β-Si3N4 (P63/m), O on N's site next to a vacancy of N, on the N site with 3 Si neighbours at a mean 1.73 Å and the N site with 3 Si neighbours at a mean 1.74 Å, net spin 1 μB at charge +1 and 0 μB at charge 0 by DD-r2SCAN + one-dimensional multiphonon theory with HSE06 coupling (remark: one charge is never the lowest (negative U); depends on where the coupling is taken; such values missed their lab check badly, and real capture can be far faster) -> direct non-radiative multiphonon capture cross-section for holes at 300 K, defect initially in charge state 0 5.8e-20 cm²
amorphous ternary oxide containing indium and gallium in a mole ratio of 2 to 1, In atom (bonded to 6 O; 4.00 Å from the defect) at an O vacancy holding two H (charge 0; as two H on metals; the missing O was bonded to 4 In; nearest metals In at 2.2 Å, In at 2.2 Å, In at 2.3 Å, In at 2.4 Å and Ga at 3.7 Å) by LAK on r2SCAN geometries (remark: such values missed their lab check, which had only other elements; a learned potential made the glass) -> quadrupole coupling constant C_Q of ¹¹⁵In -203 MHz
zinc-blende CdS (F-43m), Bi on S's site, with the pure elements as reservoirs by r2SCAN with HSE06 band edges (remark: not checked against measurements) -> ΔH<sub>f</sub> (E<sub>F</sub> = E<sub>VBM</sub> + E<sub>g</sub>/2) 3.28 eV, energetically most favorable charge state, Fermi level halfway between VBM and CBM 0.00 e
one K interstitial in hydrogenated amorphous silicon carbide, a-SiC:H, at 42% H, charge q = +1, average of all cells by PBEsol on r2SCAN geometries (remark: not checked against measurements; the glass is a bond-switching model) -> overall barrier to travel 10 Å from the most stable position 1.34 eV
corundum (Al<sub>2</sub>O<sub>3</sub>), Pt atom occupying an Al lattice site, charge 0, spin 1/2, about C1 symmetry, nucleus: Al with 6 O at 1.84 to 1.99 Å, 2.81 Å from the atom with the most spin by DD-PBE0 on HSE06 geometries (remark: the isotropic part lacks core polarization) -> a<sub>iso</sub>(²⁷Al) -5.82 MHz, ²⁷Al anisotropic hyperfine constant b (A∥ = a + 2b) 0.58 MHz
H-covered 4H-SiC(0001) with bilayer steps, apart from the reacting sites, reaction CH3* + H* → CH4(g) (recombinative desorption) at an atom of a step's edge and a top atom bonded to it (C-CH3 and Si-H), slab model with a 2.62 nm² lateral cell by r2SCAN+rVV10 -> ZPE(separated products) − ZPE(initial state) -0.08 eV
homogeneous gas-phase protolytic reaction between InHF<sub>2</sub> and H<sub>2</sub> producing InH<sub>2</sub>F and HF by transition-state theory with Eckart tunneling on ωB97M-V//ωB97X-D3(BJ) (remark: this method missed its lab check on rates) -> base-10 logarithm of the limiting high-pressure rate constant k<sub>∞</sub> in cm³ molecule⁻¹ s⁻¹ at 100 °C -22.6, base-10 logarithm of the limiting high-pressure rate constant k<sub>∞</sub> in cm³ molecule⁻¹ s⁻¹ at 200 °C -20.3, base-10 logarithm of the limiting high-pressure rate constant k<sub>∞</sub> in cm³ molecule⁻¹ s⁻¹ at 300 °C -18.8, base-10 logarithm of the limiting high-pressure rate constant k<sub>∞</sub> in cm³ molecule⁻¹ s⁻¹ at 400 °C -17.7
gas-phase dissociation Cu(nacnac)(PF3) → Cu(PF3) + nacnac, nacnac: N,N'-dimethyl-2,4-pentanediiminato by ωB97M-V//ωB97X-D3(BJ) (remark: not checked against measurements) -> bond dissociation energy D_0 4.44 eV
aqueous reaction Si(OH)F<sub>2</sub>-NHSiH<sub>3</sub> + H<sub>2</sub>F<sub>3</sub>⁻ (Si–N scission, SiN_x cluster model), microsolvated by 3 extra waters, 1 mol/L etchant, associative route by ωB97M-V/C-PCM//B3LYP-D4 (remark: this method missed its lab check; ωB97M-V's Si-N barriers are far below those from measured etch rates) -> largest free energy barrier at 25 °C measured from the reactants or any preceding minimum 30.2 kJ/mol, base-10 logarithm of the per-bond Eyring rate in s⁻¹ at 25 °C and an etchant concentration of 1 mol L⁻¹ 7.5
zinc-blende ZnS (F-43m), Al on Zn's site next to interstitial H, charge 0, atom: Al with 1 H at 1.64 Å and 4 S at 2.32 to 2.56 Å, part of the defect by HSE06 ΔSCF on r2SCAN geometries (remark: such values missed their lab check, which had only other elements) -> ΔE<sub>B</sub>(Al 2p) relative to Al_Zn (q = +1) -1.08 eV
a shorted capacitor of wurtzite Al0.67Sc0.33N (0001) between Ti-ended TiN(111) electrodes, 8 cation planes thick, ordered alloy with zigzag chains of the rarer cation, rock-salt TiN strained to fit the film, abrupt single-domain model, with Ta in place of the metal of the electrode's first plane at its top interface by LDA on r2SCAN+rVV10 geometries (remark: not checked against measurements; the electrode is strained by up to 5.6%; an electrode reconstructed) -> difference in electron barrier height averaged over both contacts (upward minus downward polarisation) -0.06 eV, areal energy difference ΔE/A (polarised up minus polarised down) -0.82 J/m^2
amorphous ternary oxide containing gallium and zinc in a mole ratio of 5 to 1, Ga atom (bonded to 4 O at 1.80 to 1.90 Å), pristine, quenched model 8 by LAK on r2SCAN geometries (remark: such values missed their lab check; a learned potential made the glass) -> ⁷¹Ga quadrupole coupling constant (C_Q) -12.3 MHz
amorphous ternary oxide containing gallium and zinc in a mole ratio of 2 to 1, Ga atom (bonded to 4 O at 1.79 to 1.89 Å), pristine, quenched model 7 by r2SCAN with semicore states (remark: such values missed their lab check; a learned potential made the glass) -> ⁷¹Ga quadrupole coupling constant (C_Q) -15.3 MHz
amorphous Ga-Zn oxide (Ga:Zn = 1:1), O atom (bonded to 1 Ga and 3 Zn; 3.60 Å from the defect) at an O vacancy holding two H (charge +2; as one H on metal and a hydroxyl; the missing O was bonded to 2 Ga and 1 Zn; nearest metals Zn at 1.7 Å, Ga at 1.8 Å, Ga at 3.0 Å, Ga at 3.1 Å and Ga at 3.6 Å) by DFT (r2SCAN) (remark: such values missed their lab check; a learned potential made the glass; includes a lasting rearrangement of the glass) -> nuclear quadrupole coupling constant C_Q of ¹⁷O -3.36 MHz, η<sub>Q</sub> 0.85
InAs(110) clean surface, reaction Te (adatom) + As (top layer) → Te (top layer) + As (adatom) (incorporation of an adatom), slab model with a 1.57 nm² lateral cell by r2SCAN+rVV10 -> mean adatom–host bond distance for tellurium 3.03 Å, average Te–substrate bond length for Te incorporated in the top layer 2.94 Å
reaction Cu(acac)2* → Cu(acac)* + acac* on Al/Cu-terminated η2-CuAl(001) (axes b < c < a), acac: acetylacetonate by r2SCAN+rVV10//rev-vdW-DF2 (remark: this method puts whole depositions too far uphill) -> reaction energy E<sub>rxn</sub>, non-interacting separate adsorbates -0.99 eV